First-principles data

bare Mo(110), reaction C4H9S* → C4H9* + S* at a full inhibitor layer of butanethiol (bound by BuSH → C4H9S* + ½ H2; 5.9 per nm²), 1.54 nm² cell by transition-state theory on optB88-vdW//r2SCAN+rVV10 (remark: r2SCAN+rVV10 missed its lab check on layers' densities and losses; a structure isn't fully relaxed; the products may lie far above their lowest places) -> log10 of the reverse rate constant in s⁻¹ (250 °C) 6.7
amorphous Si3N4 with 4.3 NH2 and 4.3 NH per nm², reaction C7H5O2* + H* → PhCOOH at a full inhibitor layer of benzoic acid (bound by PhCOOH + NH2* → C7H5O2* + NH3; 4.3 per nm²), 1.16 nm² cell by transition-state theory on optB88-vdW//r2SCAN+rVV10 (remark: r2SCAN+rVV10 missed its lab check on layers' densities and losses; its edge-sharing tetrahedra may be unusually reactive; one patch of a glass that a learned potential made; other bonds change too; the saddle may be that of another motion; the slab has a lower form) -> log10 of the reverse rate constant in s⁻¹ (250 °C) 12.1
bare TiN(100), reaction MoCl5 → MoCl4* + Cl* at a full inhibitor layer of CF3COOH (bound by CF3COOH → C2O2F3* + ½ H2; 5.6 per nm²), less one molecule per cell,, 1.78 nm² cell, gas at 10 Pa by transition-state theory on r2SCAN+rVV10 (remark: not checked against measurements; with estimated vibrations) -> log10 of the reverse rate constant in s⁻¹ (400 °C) 12.5, log10 of the forward rate per site in s⁻¹, ignoring the reverse reaction (400 °C) 4.1
OH-terminated amorphous Al$_2$O$_3$ (7.2 OH nm⁻²), reaction [C6H5N]H* + Ru(EtCp)2 → [C6H5N]Ru(EtCp)* + EtCpH (Ru(EtCp)2 = bis(ethylcyclopentadienyl)ruthenium) at a full inhibitor layer of aniline (bound by aniline + OH* → C6H6N* + H2O; 4.5 per nm²), less one molecule per cell,, 1.11 nm² periodic slab, gas held at 10 Pa by transition-state theory on r2SCAN+rVV10 (remark: not checked against measurements; a higher saddle may lie on the way; one patch of a glass that a learned potential made; the slab has a lower form; with estimated vibrations) -> log10 of the reverse rate constant in s⁻¹ (250 °C) 4.3, log10 of the reaction probability per collision (250 °C) -37.3
bare Ru(0001) surface, reaction Hf(NMe2)4 → C8H23HfN4* + H* (by C-H scission; Hf(NMe2)4 = tetrakis(dimethylamido)hafnium) at a full inhibitor layer of isopropanol (bound by iPrOH → C3H7O* + ½ H2; 3.8 per nm²), less one molecule per cell,, 1.57 nm² periodic slab, gas held at 10 Pa by transition-state theory on rev-vdW-DF2//r2SCAN+rVV10 (remark: not checked against measurements; no path to this product was searched; the inhibitors move aside, over an unknown barrier; with estimated vibrations) -> log10 of the reverse rate constant in s⁻¹ (250 °C) 5.9
bare W(110) surface, reaction Hf(NMe2)4 → C8H23HfN4* + H* (by C-H scission; Hf(NMe2)4 = tetrakis(dimethylamido)hafnium) at a full inhibitor layer of ethanethiol (bound by EtSH → C2H5S* + ½ H2; 6.1 per nm²), 1.48 nm² periodic slab, gas held at 10 Pa by transition-state theory on r2SCAN+rVV10 (remark: not checked against measurements; other bonds change too; the inhibitors move aside, over an unknown barrier; with estimated vibrations) -> log10 of the reverse rate constant in s⁻¹ (250 °C) 8.8
bare Cu(111) surface, reaction C5HF6O2* + H2 → Hhfac + H* at a full inhibitor layer of hexafluoroacetylacetone (enol) (bound by Hhfac → C5HO2F6* + ½ H2; 2.7 per nm²), 1.48 nm² periodic slab, gas held at 10 Pa by transition-state theory on optB88-vdW//r2SCAN+rVV10 (remark: r2SCAN+rVV10 missed its lab check on layers' densities and losses; a lower path may exist) -> log10 of the reverse rate constant in s⁻¹ (250 °C) 5.1, log10 of the reaction probability per collision (250 °C) -8.7
amorphous HfO2 with 6.7 OH per nm², reaction [CH3O3S]* + HfCp(NMe2)3 → NMe2* + [CH3O3S]Hf(C5H5)(NMe2)2* (HfCp(NMe2)3 = (cyclopentadienyl)tris(dimethylamido)hafnium) at a full inhibitor layer of methanesulfonic acid (bound by MeSO3H + OH* → CH3SO3* + H2O; 4.2 per nm²), 1.19 nm² cell, gas at 10 Pa by transition-state theory on r2SCAN+rVV10 (remark: not checked against measurements; from a constrained structure, not a true saddle; in the adsorbed product the ligand only bridges to the surface; one patch of a glass that a learned potential made; other bonds change too; with estimated vibrations) -> log10 of the reverse rate constant in s⁻¹ (250 °C) -1.9
wurtzite CoO(0001) with 5.7 bridging OH per nm² (a model of cobalt's native oxide), reaction pyridine → C5H4N* + H* (by C-H scission), 1.40 nm² cell, gas at 10 Pa by transition-state theory on optB88-vdW//r2SCAN+rVV10 (remark: r2SCAN+rVV10 missed its lab check on sticking probabilities; a lower path may exist; other bonds change too; this method nearly closes the oxide's gap) -> log10 of the reverse rate constant in s⁻¹ (250 °C) 7.6
methylated amorphous SiO2 (a model of SiOCH), with 2.8 Si-CH3 and 1.4 OH per nm², carrying the product of O-H* + RuCpEt(CO)2 → O-RuEt(CO)2* + CpH, reaction RuEt(CO)2* + H2 → RuH(CO)2* + C2H6, 1.45 nm² periodic slab, gas held at 10 Pa by transition-state theory on optB88-vdW//r2SCAN+rVV10 (remark: not checked against measurements; one patch of a glass that a learned potential made; the slab may have a lower form) -> log10 of the reverse rate constant in s⁻¹ (250 °C) 4.0, log10 of the reaction probability per collision (250 °C) -5.0
bare Pt(111) surface, reaction MoCl5 → MoCl4* + Cl* at a full inhibitor layer of aniline (bound by aniline → aniline*; 1.8 per nm²), less one molecule per cell,, 1.67 nm² periodic slab, gas held at 10 Pa by transition-state theory on optB88-vdW//r2SCAN+rVV10 (remark: not checked against measurements; its electronic state is in doubt; with estimated vibrations) -> log10 of the reverse rate constant in s⁻¹ (400 °C) 10.4
bare C54-TiSi2(001), reaction C4H7O* → C3H7* + CO* at a full inhibitor layer of butanal (bound by butanal → C4H7O* + H*; 3.8 per nm²), 1.57 nm² cell by transition-state theory on rev-vdW-DF2//r2SCAN+rVV10 (remark: r2SCAN+rVV10 missed its lab check on layers' densities and losses; the products may lie far above their lowest places; the slab has a lower form) -> log10 of the reverse rate constant in s⁻¹ (250 °C) 12.1